crystal  space group  functional  remark  top zone-centre optical mode [1/cm]
orthorhombic Sc2Ru3In  Cmmm, #65  PBEsol  without LO-TO splitting  254
Ta3TiC3Si  Cm  r2SCAN  without LO-TO splitting  743
V3P  I-4  PET-OMat-S (machine-learned potential)  without LO-TO splitting  448
hexagonal YZrB4  P6/mmm, #191  PET-MAD-S 1.6 (machine-learned potential)  without LO-TO splitting  621